formula  system  theory  remark  result
ZrO2(001) (monoclinic, clean surface)  etch step HCl(g) → Cl (on 2 Zr) + H (on 1 O) (HCl splitting its H-Cl bond, starting over Zr and O), supercell cross-section 1.07 nm²  r2SCAN+rVV10  the surface is metastable, as it has a lower form  ΔZPE_rxn (separated reactants → product) 0.15 eV
Al2O3(0001) (α phase, bare surface)  etch step (*F)2(*O)3AlF → the surface without it + AlF3(g) (AlF3 leaving; once the site has reacted with 3 HF), 1.37 nm^2 surface supercell  r2SCAN+rVV10  other bonds change too  ZPE correction to ΔE_r to the separated products -0.03 eV
(100)-(2×1) Si0.5Ge0.5 with one F on each dimer atom  etch step (*Ge)2(*GeF)SiF + F(g) → (*Ge)2SiF2 + *GeF• (F• breaking the Si-Ge dimer bond, from the Si side), reactant-state bonds at one Si centre: r(Si–F) = 1.59 Å, r(Si–Ge) = 2.38/2.39/2.46 Å, cell area = 1.22 nm²  r2SCAN+rVV10  one random arrangement of the alloy  ΔE_ZPE for the reaction, from isolated reactants to product 0.06 eV
chlorinated m-HfO2(-111), terminal Cl 2.3 nm⁻², bridging Cl 6.9 nm⁻²  etch step *HfCl3 + *O + HF(g) + H2O(g) → *HfCl3-F + *O-H + H2O(g) (HF splitting its H-F bond over HfCl3 and O, with H2O as the proton's relay), 1.31 nm^2 surface supercell  r2SCAN+rVV10  includes the strain of a crowded layer  ΔE_ZPE for the reaction, from isolated reactants to isolated products 0.10 eV
TiN(111), with a full layer of O in the places of the next N, and H on one O in three  reaction O-H* + Hf(NMe2)4 → O-Hf(NMe2)3* + HNMe2 (first ligand exchange), periodic surface cell, 0.93 nm²  r2SCAN+rVV10  other bonds change too  change in zero-point energy from the separated reactants to the separated products 0.03 eV
clean Si(001)-2×1, strained by +1.5% in its plane  reaction Ge2H6(g) → GeH3* + GeH3* (dissociative adsorption; the two halves go to facing atoms of two dimer rows) at whichever two nearby dimer atoms give the lowest path (bare Si and bare Si), 2.44 nm² cell  r2SCAN+rVV10  the path was followed in a higher electronic state  change in zero-point energy from the separated reactants to the product 0.05 eV
a-SiO2 (4.1 Si-CH3/nm²)  etch step (*O)2Si(CH3)2 + HF(g) + HF(g) → (*O)2SiF(CH3) + CH4(g) + HF(g) (HF replacing CH3, with a second HF as the proton's relay), at the Si atom initially bonded to two O (1.64, 1.65 Å) and two C (1.84, 1.85 Å), 1.85 Å bond cleaved, 1.45 nm² surface cell  r2SCAN+rVV10  may include the release of crowding strain; one patch of a glass that a learned potential made; one site of one small amorphous model  ZPE(separated products) − ZPE(separated reactants) 0.04 eV
clean Ge(100)-p(2×2) surface with buckled dimers  etch step XeF2(g) → 2 F (each on 1 Ge) + Xe (near the surface, with no covalent bond to it) (XeF2 breaking its Xe-F bond), supercell cross-section 1.28 nm²  r2SCAN+rVV10  -  ΔZPE_rxn (separated reactants → product) 0.02 eV
β-ZrF4 (100) surface  ligand transfer F* + SiCl4 → Cl* + SiFCl3, which hands Cl to a top Zr atom (originally bonded to 6 F), 1.54 nm^2 surface supercell  r2SCAN+rVV10  the product has a lower form  ΔE_ZPE for the reaction, from isolated reactants to isolated products 0.02 eV
bare Mo(110)  reaction RuO4 → RuO3* + O* (dissociative adsorption), 1.12 nm² cell  r2SCAN+rVV10  other bonds change too  change in zero-point energy from the separated reactants to the product -0.03 eV
Br-covered Ir(111) (1.0 Br atoms per nm² on the terrace)  etch step *Ir + *Br → IrBr(g) (the Ir is an adatom, and takes Br from the terrace), 1.02 nm^2 surface supercell  r2SCAN+rVV10  the open-shell product is less sure  ZPE correction to ΔE_r to the separated products -0.02 eV
GaN(10-10), with one NH2 on each top Ga and one H on each top N  etch step *Ga + *NH2 + HBr(g) → *Ga-Br + NH3(g) (HBr turning NH2 into NH3), 0.99 nm² cell  r2SCAN+rVV10  -  ZPE(separated products) − ZPE(separated reactants) 0.08 eV
glassy LaAlO3  reaction La-O + H2O → La-OH + H-O of one molecule with one La-O bond, at a representative 2.5 Å La–O bond, with the attacked La coordinated by 8 O, and the leaving O by 1 Al and 3 La at 92°, 98° and 104° to that bond  r2SCAN+rVV10  a learned potential made the glass; other bonds change too; the attacked bond doesn't fully break  ZPVE contribution to the reaction energy ΔE_r (w.r.t. the gas-phase reactant and guest-free glass) 0.09 eV
bare MgO(100)  etch step F2(g) → F (on 1 Mg and 1 O) + F (on 1 Mg) (F2 breaking its F-F bond), 1.41 nm² cell  r2SCAN+rVV10  -  ΔZPE_rxn (separated reactants → product) 0.00 eV
Ru(0001) with 4.0 F per nm² on its terrace  etch step *RuOF2 + *F → RuOF3(g) (the Ru is an adatom, and takes F from the terrace), 1.01 nm² cell  r2SCAN+rVV10  other bonds change too; the open-shell product is less sure  ZPE correction to ΔE_r to the separated products -0.03 eV
H-covered Si(001)-2×1, strained by −1.5% in its plane  reaction C (second layer) + Si (top layer) → C (top layer) + Si (second layer) (direct exchange between the top two layers; the two bonded atoms swap places directly, with no adatom or vacancy to help), 2.29 nm² cell  r2SCAN+rVV10  -  ZPE contribution to the reaction energy ΔE 0.08 eV